Hg3S2Te(11-20) in P3m1, No. 156, 6.6 Å thick film by PBE => surface energy 0.12 J/m²